Ni2W (Cmcm); DFT (LDA); formation enthalpy: -0.13 eV per atom
Al3In4P6Sb (Cm); PET-OMAD-S (machine-learned potential); formation enthalpy: -0.30 eV per atom
RuCa2H6 (Fm-3m); r2SCAN+D3(BJ); formation enthalpy: -0.74 eV per atom
TaNi2 (I4/mmm); RPA@r2SCAN (remark: doubtful: it includes the strain energy of another functional's geometry); formation enthalpy: -0.29 eV per atom
ScAg2Ge (P4/mmm); DFT (LDA); formation enthalpy: -0.33 eV per atom
BaSrPt (I4mm); DFT (LDA); formation enthalpy: -0.56 eV per atom
InSn3 (I4/mmm); AM05 (remark: doubtful: it includes the strain energy of another functional's geometry); formation enthalpy: 0.00 eV per atom
VClBr3 (Pmn2_1); DFT (LDA); formation enthalpy: -1.15 eV per atom
Rh3ScB2 (P6/mmm); DFT (LDA); formation enthalpy: -0.66 eV per atom
ordered In0.5Ga0.5Sb (P3m1); AM05; formation enthalpy: -0.09 eV per atom
SrScPd2Al (I-4m2); MACE-MPA-0 (machine-learned potential); formation enthalpy: -0.74 eV per atom
Hf3Te (Pm-3n); DFT (LDA) (remark: doubtful: it includes the strain energy of another functional's geometry); formation enthalpy: -0.24 eV per atom
ZnBa2SeO6 (Fm-3m); DFT-r2SCAN; formation enthalpy: -1.98 eV per atom
HgSrBaAs2 (Cmc2_1); r2SCAN+D3(BJ) (remark: doubtful: it includes the strain energy of another functional's geometry); formation enthalpy: -1.11 eV per atom
ordered Ta2Si0.25Ge0.75 (P422); MACE-MPA-0 (machine-learned potential); formation enthalpy: -0.37 eV per atom
Al5Ni (I4/mcm); WC (remark: doubtful: it includes the strain energy of another functional's geometry); formation enthalpy: -0.26 eV per atom
Sr4SeSBr4 (C2/m); vdW-DF3-opt2; formation enthalpy: -2.34 eV per atom
AgYCaTe3 (Cmcm); DFT (LDA) (remark: doubtful: it includes the strain energy of another functional's geometry); formation enthalpy: -1.16 eV per atom
AuRb4Br3 (Cmmm); DFT-r2SCAN; formation enthalpy: -1.62 eV per atom
In3Ag3TeSe5 (Cm); DFT-r2SCAN; formation enthalpy: -0.43 eV per atom
Li2PbF6 (lithium hexafluoroplumbate) (P-31m); optB86b-vdW; formation enthalpy: -2.56 eV per atom
rhombohedral perovskite AlBiO3; DFT-PBEsol; formation enthalpy: -2.16 eV per atom
Cu2AlGaSe2Te2 (C2); PET-OMAD-S (machine-learned potential); formation enthalpy: -0.37 eV per atom
Cd5MgS4Se2 (Cm); optB88-vdW (remark: doubtful: it includes the strain energy of another functional's geometry); formation enthalpy: -0.82 eV per atom